Computed values

With harmonic transition-state theory on RPBE//rev-vdW-DF2, we obtain for Ta(CH₃)₃Cl₂(ads) → Ta(CH₃)₃Cl(ads) + Cl(ads) on Si-terminated TaSi₂(101̄2) (remark: the reactant is unbound in this method, so this means little) a log10 kf(200 °C) in s⁻¹ of 10.7, a log10 kf(300 °C) in s⁻¹ of 11.1 and a log10 kf(400 °C) in s⁻¹ of 11.4.

Calculations on the initial uptake of MoCl5 after the inhibitor butylphosphonic acid (100 Pa; a full layer wherever it stays) on Cu₂O(100) model of Cu native oxide with 5.6 bridging OH nm⁻² compared with amorphous SiO₂ with 4.1 OH nm⁻² (precursor supplied at 10 Pa) with transition-state theory on optB88-vdW//r2SCAN+rVV10 (no better than guessing on published processes) (remark: r2SCAN+rVV10 missed its lab check on sticking probabilities; first steps on ideal surfaces, not a film's selectivity; one patch of a glass that a learned potential made; the slab has a lower form; this approach missed its lab check on selectivity; uptake on SiO2 is rough; uptake on oxidised Cu may be too low) yield a log10 of the uptake rate on oxidised Cu over that on SiO₂ at 250 °C of -42.6, a log10 of the uptake rate on oxidised Cu over that on SiO₂ at 400 °C of -32.9 and a log10 of the uptake rate on oxidised Cu over that on SiO₂ at 550 °C of -26.7.

With DD-PBE0, we obtain for oxygen interstitial (O_i) in a-In-Ga-Zn-O with In:Ga:Zn = 1:3:6 (at a site where it rests at charge 0 as a peroxide ion, with O bonded to Ga at 1.93 Å, Ga at 1.95 Å, and O bonded to Zn at 1.97 Å, Zn at 2.05 Å, Fermi level at the conduction band minimum, against ½O2) (remark: a learned potential made the glass; not checked against measurements, and a related check on crystals missed; one site in one model) a formation energy in charge state 0 of 0.97 eV and a formation energy in charge state -2 of -2.39 eV.

With transition-state theory on rev-vdW-DF2//r2SCAN+rVV10, we obtain for the reaction N-H* + SiMe3Cl → N-SiMe3* + HCl (SiMe3Cl = chlorotrimethylsilane) on amorphous Si3N4 with 4.3 NH2 and 4.3 NH per nm² (1.16 nm² cell, gas at 10 Pa) (remark: this method missed its lab check on sticking probabilities; its edge-sharing tetrahedra may be unusually reactive; one patch of a glass that a learned potential made; the slab has a lower form) an Arrhenius activation energy for reaction from the adsorbed state (250 °C) of 0.93 eV, a log10 of the rate constant from the adsorbed state in s⁻¹ at 250 °C of 1.4 and a decadic logarithm of the reaction probability per incident molecule at 250 °C of -10.7.

With scalar-relativistic CCSD(T), we obtain for the manganese–tellurium neutral-atom pair in isolation (collision: head-on, energy: CM frame, electronic state: lowest found) (remark: not checked against measurements) a r_min(E = 1 eV) of 1.932 Å, a r_min(E = 3 eV) of 1.834 Å, a r_min(E = 10 eV) of 1.644 Å, a r_min(E = 100 eV) of 1.122 Å, a r_min(E = 300 eV) of 0.866 Å and a r_min(E = 1000 eV) of 0.617 Å.

With r2SCAN on r2SCAN+rVV10 geometries, we obtain for a Hf atom (in Cl3Hf; bonded to 3 Cl, and to 3 O of the surface) of the adsorbed product of the step O-H* + HfCl4 → O-HfCl3* + HCl on hydroxylated MgO(111), with 13.1 bridging OH per nm² (coverage 1.09 per nm²) (remark: the product may have lower forms) a Bader charge on Hf in the ground state of 2.50 e, a Hf Bader charge (core-hole state, incl. hole charge) of 2.56 e and a screening electrons gained by the adsorbate with the core hole (Bader count, which overstates charge transfer) of 0.42.

Calculations on cleavage through a sheet of Zr on Al sites in the (111) plane of Al in Fm-3m (3.63 Zr per nm² or 1 per 4 primitive cells of the plane, neutral cell, cut between atomic planes 2.30 Å apart) with r²SCAN (remark: not checked against measurements) yield a change in the work of rigid separation from the pure host value, per zirconium atom of 0.30 eV, a critical cleavage stress σc for rigid separation of 14.1 GPa and a change in peak cohesive stress (σ_max − σ_max,pure)/σ_max,pure of 3.9 %.

With ωB97M-V//r2SCAN+rVV10, we obtain for the etch step (*Ge)2(*SiH)GeH + HF(g) → (*Ge)(*SiH)GeHF + *GeH (HF breaking the Ge-Ge back bond) on Si0.5Ge0.5(100)-(2×1), with one H on each dimer atom (1.22 nm² cell) (remark: not checked against measurements; one random arrangement of the alloy) an initial-state adsorption energy E_ads (negative values indicate binding) of -0.21 eV and a reaction energy ΔEr from the isolated reactants to the product of 0.35 eV.

Calculations on the gas-phase reaction AuMe3(py) → AuMe3 + pyridine (py: pyridine) with a collision-limit estimate on PBE0-D3(BJ) (remark: not checked against measurements) yield a common logarithm of an upper bound on the high-pressure-limit rate constant in s⁻¹ at 200 °C of 5.9, a common logarithm of an upper bound on the high-pressure-limit rate constant in s⁻¹ at 300 °C of 8.2 and a common logarithm of an upper bound on the high-pressure-limit rate constant in s⁻¹ at 400 °C of 9.8.

With transition-state theory on optB88-vdW//r2SCAN+rVV10, we obtain for the reaction Ta(NMe2)5 → Ta(NMe2)4* + NMe2* (Ta(NMe2)5 = pentakis(dimethylamido)tantalum) on TiN (100), bare (A = 1.16 nm², P = 10 Pa) (remark: r2SCAN+rVV10 missed its lab check on sticking probabilities; crowded by its periodic images; the product can fall back, so it assumes a further step that takes 1 s) a log10 of the site-normalized net reaction rate in s⁻¹ at 150 °C, with competing channels neglected of -0.3, a log10 of the site-normalized net reaction rate in s⁻¹ at 250 °C, with competing channels neglected of -3.3, a log10 of the site-normalized net reaction rate in s⁻¹ at 350 °C, with competing channels neglected of -5.7 and a log10 of the site-normalized net reaction rate in s⁻¹ at 450 °C, with competing channels neglected of -7.4.

With r²SCAN, we obtain for a Zn atom (bonded to 3 O and 1 H; to 4 O without the defect; 1.77 Å from the defect) at an O vacancy holding one H (charge +1; as H on metal; the missing O was bonded to 1 In, 1 Ga and 2 Zn; nearest metals Zn at 2.0 Å, Zn at 2.0 Å, In at 2.2 Å, Ga at 2.5 Å and Zn at 3.4 Å) in a-InGaZnO (In:Ga:Zn = 1:1:2) (remark: such values missed their lab check; a learned potential made the glass) a ⁶⁷Zn NMR quadrupolar coupling parameter C_Q of -23.4 MHz and a quadrupolar asymmetry of 0.29.

Calculations on gaseous SF3 (name: sulfur trifluoride) with ωB97X-D3(BJ) yield a harmonic vibrational frequency of mode 1 of 6 (ascending order) of 145 cm⁻¹, a harmonic vibrational frequency of mode 2 of 6 (ascending order) of 376 cm⁻¹, a harmonic vibrational frequency of mode 3 of 6 (ascending order) of 480 cm⁻¹, a harmonic vibrational frequency of mode 4 of 6 (ascending order) of 592 cm⁻¹, a harmonic vibrational frequency of mode 5 of 6 (ascending order) of 733 cm⁻¹ and a harmonic vibrational frequency of mode 6 of 6 (ascending order) of 876 cm⁻¹.

With r2SCAN+rVV10, we obtain for a shorted capacitor of tetragonal (P4mm) PbTiO3 (001) between SrO-ended SrRuO3(001) electrodes (9 cation planes thick, ending in TiO2, cubic perovskite SrRuO3 strained to fit the film, abrupt single-domain model, polarity named as it started, at the interface that the polarization points away from) (remark: not checked against measurements; the film lost most of its polarization as it relaxed) a 2D density of Ti(film)···Sr(electrode) close contacts of 26.6 per nm², a d_min(Ti_film–Sr_electrode) of 3.36 Å, an avg. contact length, film Ti to electrode Sr of 3.36 Å, a 2D density of Pb(film)···Sr(electrode) close contacts of 6.6 per nm², a d_min(Pb_film–Sr_electrode) of 3.92 Å and an avg. contact length, film Pb to electrode Sr of 3.92 Å.

With transition-state theory with Eckart tunneling on PBE0-D3(BJ)//ωB97X-D3(BJ), we obtain for the gas-phase reaction of RhCl(PF₃) with SiH₄ giving the oxidative-addition product RhH(SiH₃)Cl(PF₃) (remark: the same calculation in ωB97M-V missed its lab check on rates; needs a change of spin, so may be far slower; may be far slower at low pressure; a path in another spin may be far faster) a log10(k∞/cm³ molecule⁻¹ s⁻¹) at 100 °C on the triplet surface of -17.9, a log10(k∞/cm³ molecule⁻¹ s⁻¹) at 200 °C on the triplet surface of -16.7, a log10(k∞/cm³ molecule⁻¹ s⁻¹) at 300 °C on the triplet surface of -15.9 and a log10(k∞/cm³ molecule⁻¹ s⁻¹) at 400 °C on the triplet surface of -15.3.

With ωB97X-D3(BJ), we obtain for the gas-phase oxidative addition Ir(CH2CHCH2)(CO)2 + SiH2Cl2 → Ir(CH2CHCH2)(SiH2Cl)Cl(CO)2 a Si···Cl distance for the cleaved bond in the product of 2.92 Å, a MBO of the broken Si–Cl bond in the product of 0.15, a length of the newly formed Ir–Si bond in the product of 2.36 Å, a MBO of the newly formed Ir–Si bond in the product of 0.75, a length of the newly formed Ir–Cl bond in the product of 2.39 Å and a MBO of the newly formed Ir–Cl bond in the product of 0.68.

With HSE06 on r2SCAN+rVV10 geometries, we obtain for monoclinic (P21/c) Hf0.5Zr0.5O2 with Ge on 6.25% of the cation sites (clamped to the polar phase's (001) plane at -3% biaxial strain, in its own lowest orientation, one quasi-random Hf15Zr15Ge2O64 cell) (remark: not checked against measurements) a calculated band gap (counting any defect levels) of 5.16 eV.

Calculations on the aqueous cleavage of the Ge-Si bond of GeH2(SiH3)-SiH3 (a cluster model of SiGe) by water (helped by H3PO4) (3 further explicit waters, etchant at 1 mol/L, direct path with no adduct) with r2SCAN-D4/SMD//B3LYP-D4 (remark: this method missed its lab check; the change with temperature is unreliable; ωB97M-V's barriers for Ge and SiGe are far above those from measured etch rates) yield a log10 of the pseudo-first-order Eyring rate constant per bond in s⁻¹ at 80 °C and 1 mol/L etchant of -17.6 and a log10 of the pseudo-first-order Eyring rate constant per bond in s⁻¹ at 160 °C and 1 mol/L etchant of -13.7.

With transition-state theory on r2SCAN+rVV10, we obtain for the reaction SiHCl3(g) → SiHCl2* + Cl* (dissociative adsorption; SiHCl2 goes to the Si atom and Cl to the Ga atom) at the two atoms of one dimer (bare Si and bare Ga) on 2×1-reconstructed Si(001), otherwise H-terminated (surface cell area 2.36 nm²) (remark: this method missed its lab check on barriers) a log10(rate/s⁻¹) per free site from the gas at 1 Torr, 400 °C of 0.2, a log10(rate/s⁻¹) per free site from the gas at 1 Torr, 600 °C of 0.5, a log10(rate/s⁻¹) per free site from the gas at 1 Torr, 800 °C of 0.8, a log10(rate/s⁻¹) per free site from the gas at 1 Torr, 1000 °C of 1.0, a log10 k_ads→TS (k in s⁻¹) at 400 °C of 8.4 and a log10 k_ads→TS (k in s⁻¹) at 600 °C of 9.2.

With PBEsol + non-self-consistent spin-orbit coupling on rescaled r2SCAN geometries, we obtain for a substrate-free layer, 1.17 nm thick, parallel to the (110) plane of Ta in No. 229 (thickness: 5 atomic layers, adsorbate: O (ordered, top side only), coverage: 6.5 atoms/nm²) a Fermi-level DOS normalized per conductor atom of 1.30 states/(eV atom).

Calculations on the gas-phase dissociation SiMe(OH)⁻ → Si(OH) + CH3⁻ with ωB97M-V//ωB97X-D3(BJ) (remark: not checked against measurements; more diffuse functions might bind the anion more; the ion is at best metastable) yield a fragmentation energy at 0 K of 3.10 eV.

With r²SCAN, we obtain for a beryllium atom occupying a boron lattice site (Be_B) in BN in No. 216 a Bader charge of the Be atom in charge state -1 of 1.70 e.

Calculations on the gas-phase reaction ZrI → Zr + I with ωB97M(2)//PBE0-D3(BJ) (remark: not checked against measurements; spin-orbit coupling is treated only roughly; a ground state's spin is unsure) yield a reaction enthalpy for bond cleavage at 298 K of 314.6 kJ mol⁻¹.

With GGA-PBEsol, we obtain for hcp Ru Σ7 (0001) twist grain boundary containing Mo (one impurity atom per 1.33 nm²) (remark: only its sign in r2SCAN was checked against measurements) a Rice-Wang ΔW_sep per solute, no solute migration to a better surface site after cleavage (< 0 embrittling) of 0.03 eV.

With HSE, we obtain for monoclinic (P21/c) ZrO2 with Lu on 6.25% of the cation sites and Ta on 6.25% of the cation sites (stress-free, one quasi-random Zr28Lu2Ta2O64 cell) (remark: not checked against measurements) a smallest of the three pseudocubic lattice parameters of 5.151 Å, an intermediate-length cell edge in the pseudocubic setting of 5.197 Å and a length of the longest pseudocubic cell edge of 5.325 Å.